DFT results

Q: What does r²SCAN+rVV10 give for Cl5CsPu [No. 15]?
A: The sizes of spin moments (with spin-orbit coupling, Pu) is 3.63 μB and the net spin moment (with spin-orbit coupling) is 3.85 μB per formula unit.

Q: What does r²SCAN+rVV10 give for CeCs3La2Te6 [No. 12]?
A: The sizes of spin moments (with spin-orbit coupling, Ce) is 1.03 μB and the net spin moment (with spin-orbit coupling) is 0.99 μB per formula unit.

Q: What does r²SCAN+U give for K5PuO6 [C2/m]?
A: The sizes of spin moments (with spin-orbit coupling, Pu) is 1.18 μB and the net spin moment (with spin-orbit coupling) is 0.97 μB per formula unit.

Q: What does r²SCAN+U give for Mn2O6Pu [No. 58]?
A: The sizes of spin moments (with spin-orbit coupling, Mn) is 3.38 μB, the sizes of spin moments (with spin-orbit coupling, Pu) is 1.87 μB and the net spin moment (with spin-orbit coupling) is 9.89 μB per formula unit.

Q: What does r2SCAN give for AuBaCoP [No. 129]?
A: The sizes of spin moments (with spin-orbit coupling, Co) is 0.68 μB and the net spin moment (with spin-orbit coupling) is 0.72 μB per formula unit.

Q: What does r2SCAN give for Fe5Pt4 [I4/mmm]?
A: The sizes of spin moments (with spin-orbit coupling, Fe) is 3.19 μB, the sizes of spin moments (with spin-orbit coupling, Pt) is 0.37 μB and the net spin moment (with spin-orbit coupling) is 16.88 μB per formula unit.

Task: estimate the r²SCAN+rVV10 result for Br6Cu2PuRb [No. 148].
Answer: sizes of spin moments (with spin-orbit coupling, Pu) 4.67 μB

Task: estimate the r2SCAN result for Hf4In5Mn2 [No. 10].
Answer: sizes of spin moments (with spin-orbit coupling, Hf) 0.19 μB, sizes of spin moments (with spin-orbit coupling, Mn) 2.81 μB and net spin moment (with spin-orbit coupling) 4.40 μB per formula unit